Simulation summary

At the vdW-DF3-opt1 level, the (100) surface of BaBiS2F (space group P4/nmm) (10.5 Å film) shows a valence band maximum below the vacuum level of 4.7 eV.
According to HISS, a (010) slab of orthorhombic ClO4Tl (8.6 Å thick film) has a valence band maximum below the vacuum level of 8.9 eV.
According to HSE06, a (11-20) slab of AlHRbSb (space group R3m) (13.1 Å thick film) has a valence band maximum below the vacuum level of 4.0 eV.
At the PBEsol+D3(BJ) level, a sheet of Sn3Te2S4 shows a valence band maximum below the vacuum level of 5.8 eV.
According to HSE06, a (100) slab of As2Ga5PSb2 (space group I-4m2) (8.2 Å thick film) has a valence band maximum below the vacuum level of 5.0 eV.
According to HSE06, a (100) slab of trirutile zinc tantalate (7.1 Å thick film) has a valence band maximum below the vacuum level of 8.6 eV.
At the LAK level, a neutral Se vacancy (site 3 of 3) in a sheet of HfSnSSe3 (24-atom cell) (remark: doubtful) shows a valence band maximum below the vacuum level of 5.9 eV.
According to r2SCAN, the (110) surface of Sr2CaBN3 (space group P4/mmm) (10.4 Å film) has a valence band maximum below the vacuum level of 2.6 eV.
At the optB88-vdW level, a sheet of Pt2S3Se (space group Cm) (2 layers) (remark: doubtful) shows a valence band maximum below the vacuum level of 6.1 eV.
According to r2SCAN+rVV10, a (100) slab of ClKMoO5P (space group P4/nmm) (9.7 Å thick film) has a valence band maximum below the vacuum level of 5.8 eV.
At the r2SCAN level, a (11-20) slab of AcBi2KLi2 (space group P-3m1) (4.9 Å thick film) shows a valence band maximum below the vacuum level of 3.4 eV.
According to HLE16, a (110) slab of Ga2SnTe (space group I-42d) (6.5 Å thick film) has a valence band maximum below the vacuum level of 5.3 eV.
At the PBEsol level, a (100) slab of Co2NbSb2Sc (space group Pmn21) (10.5 Å thick film) shows a valence band maximum below the vacuum level of 4.1 eV.
According to rVV10, a two-dimensional crystal of P2PdS6 (space group C2) (1 ML) has a valence band maximum below the vacuum level of 6.3 eV.
At the HSE06 level, the (100) surface of Rb2OsCl4Br2 (space group I4/mmm) (10.7 Å film) (remark: doubtful: this k-mesh is coarse for a metal) shows a valence band maximum below the vacuum level of 6.4 eV.
At the rVV10 level, a sheet of VOF3 (space group P21/c) (2 layers) shows a valence band maximum below the vacuum level of 9.9 eV.